Simulation summary

When orthorhombic Mn2BeCs2Te4 (Ibam, #72) is calculated with r2SCAN+rVV10, the computed band gap is 2.18 eV. When tetragonal Ca2Rb3Br7 (I4/mmm, #139) is calculated with G0W0 from r2SCAN, before the exciton, the computed band gap by G0W0, before the exciton is 7.01 eV. We ran r2SCAN+rVV10 on orthorhombic PbIBr (Pnma, #62) and found that its energy of formation is -0.89 eV/atom. When Mn2VF6 (C2/m) is calculated with r2SCAN+U, the density is 4.24 g/cm³ and the energy above competing phases is 23 meV/atom. We ran HSE on Na2Ba(CO3)2 (R-3) and found that its computed least direct gap is 6.19 eV. We ran r²SCAN on ThCr2Si2-type Co2PuSi2 and found that its largest atomic moment is 4.70 μB, its magnetisation is 0.00 T, its size of the spin polarisation at Fermi level is 0.0 % and its lead of parallel spins over the best other order is -78 meV per magnetic atom. We ran r2SCAN+U on cubic NiSr2PoO6 (Fm-3m, #225) and found that its energy of formation is -1.96 eV/atom. When orthorhombic LaRaLiTe3 (Cmcm, #63) is calculated with GGA-PBE, the volume is 36.3 Å³/atom. When monoclinic Fe2Mn3Li2O10 (Cm, #8) is calculated with r2SCAN+U, the net moment is 0.18 μB/atom. When monoclinic Be2Os2MnV3 (C2, #5) is calculated with r²SCAN, the net moment is 0.08 μB/atom. When tetragonal Ni2TiSi2 (I4/mmm, #139) is calculated with r2SCAN+rVV10, the mismatch between the filled Ni d states and palladium's is 0.34 eV. We ran r²SCAN on cubic SrSeF6 (Fm-3m, #225) and found that its density is 2.83 g/cm³, its energy above competing phases is 116 meV/atom and its cohesive energy is 3.80 eV/atom. When monoclinic InEuBS3 (C2/m, #12) is calculated with r2SCAN+rVV10 (remark: the magnetic order is undecided), the net moment is 1.17 μB/atom. We ran r2SCAN+rVV10 on Tl2PtCl4 (P4/mmm) and found that its net moment is 0.00 μB/atom. We ran r²SCAN on orthorhombic Rh7Fe3 (Cmmm, #65) and found that its energy of formation is -0.10 eV/atom. We ran r²SCAN on Co3InSe4 (C2) and found that its largest atomic moment is 2.26 μB, its magnetisation is 0.00 T and its lead of parallel spins over the best other order is -72 meV per magnetic atom.